Computed values

formula, symmetry, method, calculated band gap E_g [eV], expt.
nickeline (nickel arsenide), "P6_3/mmc, No. 194", revPBE, 0.00, "band gap 0 eV (niccolite, metallic, no gap)"